formula	symmetry	method	elastic Debye temperature θ_D [K]
Li2TaNbO6	R-3	vdW-DF	598.5